Simulation summary

According to HSE06 hybrid DFT, a vacancy–aluminum defect pair (V_{C}–Al_{C}) in cubic diamond (carbon) (charge -2, spin 1/2, about C2h symmetry, nucleus: C with 4 C at 1.54 to 1.55 Å, 2.47 Å from the atom with the most spin, mean of 4 alike) has a smallest-magnitude principal component of the carbon-13 HFC tensor of 6.47 MHz, a ¹³C hyperfine principal value A2 (intermediate in magnitude) of 6.55 MHz, a principal ¹³C hyperfine coupling constant of largest magnitude of 11.1 MHz and a core spin-polarisation contribution to the ¹³C Fermi contact term of -1.48 MHz.

According to HSE06 hybrid DFT, P on C's site next to P on Si's site in 4H-SiC (P63mc) (4H polytype, charge +1, spin 1/2, on the hexagonal site of C and the quasi-cubic site of Si, about Cs symmetry, nucleus: C with 1 P at 1.79 Å and 3 Si at 1.90 to 1.93 Å, 1.79 Å from the atom with the most spin, mean of 2 alike) (remark: this charge is never the stable one) has a smallest-magnitude principal component of the carbon-13 HFC tensor of 24.9 MHz, a ¹³C hyperfine principal value A2 (intermediate in magnitude) of 25.2 MHz, a principal ¹³C hyperfine coupling constant of largest magnitude of 31.1 MHz and a core spin-polarisation contribution to the ¹³C Fermi contact term of -0.32 MHz.

At the HSE06 hybrid DFT level, a magnesium–carbon defect pair (Mg_{Al}–C_{N}) in AlN (aluminum nitride) (charge +1, spin 1/2, about C1 symmetry, nucleus: C with 1 N at 1.59 Å, 3 Al at 1.93 to 2.25 Å and 1 Mg at 2.37 Å, part of the defect and with the most spin) (remark: this charge is never the stable one) shows a smallest-magnitude principal component of the carbon-13 HFC tensor of 1.55 MHz, a ¹³C hyperfine principal value A2 (intermediate in magnitude) of 2.97 MHz, a principal ¹³C hyperfine coupling constant of largest magnitude of 186 MHz and a core spin-polarisation contribution to the ¹³C Fermi contact term of -69.9 MHz.